Computed values

1. lithium niobite (space group P63/mmc, hexagonal): DFT-HSE06 bulk modulus in HSE06 172 GPa, shear modulus in HSE06 110.8 GPa, Young's modulus in HSE06 273 GPa